Simulation summary

## In2NbVO8 (I-4)
HSE06 results
remark: doubtful: the cell and its end members may not have kept one structure
alloy formation enthalpy from the I41/a parent compounds InVO<sub>4</sub> and InNbO<sub>4</sub>: -2.177 meV per atom